{"compound": "α-lithium aluminium oxide", "system": "(11-20) surface, slab thickness = 7.0 Å", "method": "r2SCAN+D4", "remark": "doubtful: it includes the strain energy of another functional's geometry", "surface energy σ [J m⁻²]": 2.5}